The band of the Hf-C stretch of CH3 bonded to Hf (mixed with the torsion of OH bonded to Si; one mode per cell) at the reacting site after the step O-H* + HfCp2Me2 → O-Hf(C5H5)2Me* + CH4 on (101) surface of α-cristobalite SiO2 with 4.9 Q³ silanols/nm² (1.6 nm² cell) was studied in PBEsol (remark: the product may have lower forms), where its mean bond length ⟨r⟩ of the stretching bonds equals 2.265 Å.